DFT results

At the r²SCAN+rVV10 level, KNa2Sb (space group Fm-3m) shows a per-atom electron population of the occupied K(3p) states of 6.0, an occupied K 3p band centre relative to the VBM of -15.05 eV, a per-atom electron population of the occupied Sb(5s) states of 1.7, an occupied Sb 5s band centre relative to the VBM of -7.86 eV, a per-atom electron population of the occupied Sb(5p) states of 4.8 and an occupied Sb 5p band centre relative to the VBM of -0.99 eV.